- AgCa2GaTe4 in I-42m: MACE-MPA-0 (machine-learned potential) lowest zone-centre optic mode frequency (negative when imaginary) 22.61 cm-1
- VTaCSe2 in P3m1, #156, (11-20) in-plane biaxial strain of +1.5%: r2SCAN+D3(BJ) (remark: without LO-TO splitting) highest phonon wavenumber at q = 0 (without LO–TO splitting) 586 cm-1
- CoSi2Al6 in P-62m: SCAN cell volume per atom 15.0 Å³ per atom
- Tl4As3Bi in Amm2: PBEsol density of electronic states g(E) within roughly 0.2 eV on either side of the Fermi level 0.174 states/eV per atom, VRH shear modulus G 13.42 GPa, isotropic Young's modulus in the Voigt–Reuss–Hill (VRH) scheme 36.25 GPa, VRH Poisson's ratio 0.351, longitudinal sound speed in the polycrystalline material 2.712 km s⁻¹, v_t (polycrystal) 1.300 km s⁻¹
- CaZn7O8 in P3m1, #156: PBEsol (remark: without LO-TO splitting) highest phonon wavenumber at q = 0 (without LO–TO splitting) 543 cm-1
- W2Mo3C5 in P-6m2, #187: PBEsol (remark: without LO-TO splitting) highest phonon wavenumber at q = 0 (without LO–TO splitting) 739 cm-1
- CaSc2AlO in P4/mmm: HSE06 density of electronic states g(E) within roughly 0.2 eV on either side of the Fermi level 0.404 states/eV per atom, VRH shear modulus G 61.52 GPa, isotropic Young's modulus in the Voigt–Reuss–Hill (VRH) scheme 149.4 GPa, C11 155.9 GPa, C12 79.69 GPa, C13 37.10 GPa
- Rb2NaCaF6 in Fm-3m: AM05 (remark: doubtful: a missing or small moment may come from starting with too little spin, or none) density of electronic states g(E) within roughly 0.2 eV on either side of the Fermi level 2.110 states/eV per atom
- CsY2TlSe4 in P-6m2: TPSS cell volume per atom 30.9 Å³ per atom
- cubic perovskite caesium magnesium chloride in Pm-3m, #221, 2 GPa: r²SCAN cell volume per atom 24.9 Å³ per atom
- zinc-blende gallium mononitride, +1.5% [111] uniaxial strain: HSE06 calculated smallest valence-to-conduction band gap at the same k-point 2.884 eV; vs measured: unstrained GaN (zincblende, F-43m): band gap 3.3 eV (0 K)
- Ag2Al2SeS3 in C2: HSE06 highest phonon frequency at q = 0 for the cell used in the calculation 437.0 cm-1
- VZn2Al in P4/mmm: HSE06 lowest zone-centre optic mode frequency (negative when imaginary) 162.4 cm-1
- VPt in P4/mmm, #123, +2% [001] uniaxial strain: PET-OMat-S (machine-learned potential) strain energy 4.831 meV per atom, uniaxial stress (tension positive) 5.371 GPa
- AgAlSnTe4 in I-4: LDA (remark: doubtful: it includes the strain energy of another functional's geometry) E_form -0.18 eV/atom
- ZnPb3S3Se in R3m: MACE-MPA-0 (machine-learned potential) E_form -0.48 eV/atom
- VCrPt4 in Pmmm, #47: HISS net magnetization 0.90 μ_B/atom
- Zn2GaAl2 in P-3m1, #164: PBEsol E_form 0.14 eV/atom
- Hf2ZrTiN4 in P4mm: HISS cell volume per atom 11.1 Å³ per atom
- B6N5P in Pmm2, #25: HSE06 calculated smallest valence-to-conduction band gap at the same k-point 1.347 eV
- ScAgS2 in P-3m1, #164, with the lattice vectors of ScAgSe2: PBE0 calculated smallest valence-to-conduction band gap at the same k-point 3.476 eV
- CoNiAl2 in P4/mmm, #123: HSE06 (remark: without LO-TO splitting) highest phonon wavenumber at q = 0 (without LO–TO splitting) 361 cm-1
- PdPtCl6 in R-3: PET-MAD-S 1.6 (machine-learned potential) VRH shear modulus G 16.14 GPa, isotropic Young's modulus in the Voigt–Reuss–Hill (VRH) scheme 43.21 GPa, C11 60.78 GPa, C12 25.46 GPa, C13 37.49 GPa, C33 96.18 GPa
- MgZn4Se2Te3 in I-4m2, #119, +1.2% [001] uniaxial strain: HSE06 cell volume per atom 27.4 Å³ per atom
- Fe6BSi2 in P-62m, #189: r²SCAN net magnetization 1.49 μ_B/atom
- Sc6O in P-31m, #162, 2 GPa: r²SCAN cell volume per atom 20.4 Å³ per atom
- Ba2LuO3Cl in P4/nmm: r²SCAN cell volume per atom 19.9 Å³ per atom
- Cr3Ge in Pm-3n, -4.5% biaxial strain in the (111) plane, other dimensions held: r²SCAN average distance from each atom to its closest neighbor 2.265 Å, shortest bond length from Cr to its first coordination sphere 2.206 Å, largest Cr–ligand distance in the first coordination shell 2.776 Å
- InAl5As3Bi3 in P3m1, #156, with the lattice vectors of InAl5As3Sb3: r²SCAN (remark: without LO-TO splitting) highest phonon wavenumber at q = 0 (without LO–TO splitting) 383 cm-1
- Al7Sn3 in C2/m, #12: HSEsol calculated E_gap 0.00 eV
- zinc silicon diarsenide (ZnSiAs2) in R3m, #160, (11-20) in-plane biaxial strain of -1%: PBEsol (remark: without LO-TO splitting) highest phonon wavenumber at q = 0 (without LO–TO splitting) 430 cm-1
- Ca4RuIr3Ga2Si2 in Fmm2: r²SCAN mean Ru–neighbor distance (4 nearest neighbors) 2.444 Å